Simulation summary

- Bi2Mg2Sr (C2/m), (110) surface plane, 9.0-Å-thick slab: r2SCAN electron affinity 3.4 eV
- MoNi5 (P-62m), (10-10) surface, 11.3 Å film: HSE06 DOS within ~0.2 eV of EF 0.593 states/eV per atom